anisotropic Eliashberg theory in PBEsol gives Ac₂Cu (I4/mmm, no. 139) an anisotropic Eliashberg Tc of 4.7 K. anisotropic Eliashberg theory in PBEsol predicts that AlIrLi₂ (F4̄3m, no. 216) has an anisotropic Eliashberg Tc of 0.0 K. anisotropic Eliashberg theory in PBEsol gives MgRh₄Y (F4̄3m, no. 216) an anisotropic Eliashberg Tc of 1.4 K. anisotropic Eliashberg theory in PBEsol gives PtSbSr (P6̄m2, no. 187) an anisotropic Eliashberg Tc of 1.1 K. anisotropic Eliashberg theory in PBEsol gives AlTi (Cmcm, no. 63) an anisotropic Eliashberg Tc of 2.5 K. anisotropic Eliashberg theory in PBEsol predicts that Ag₂InSr (Pmma, no. 51) has an anisotropic Eliashberg Tc of 0.1 K. anisotropic Eliashberg theory in PBEsol predicts that Bi₂PbRa₂ (Immm, no. 71) has an anisotropic Eliashberg Tc of 2.9 K. anisotropic Eliashberg theory in PBEsol predicts that Bi₂Hf (I4/mcm, no. 140) has an anisotropic Eliashberg Tc of 0.0 K.